DFT results

ordered Ge0.25Si0.75C (P3m1, No. 156), substitutional indium on the silicon site (site 2 of 3), x_In = 16.7% by DFT (PBEsol) (remark: doubtful) → total magnetization of the cell 0.203 μB, maximum atom-resolved spin moment 0.096 μB
YKF2I2 (R3m, No. 160), atomically thin sheet, 2 layers thick by DFT-LDA → cleavage energy E_cl 0.64 J m⁻²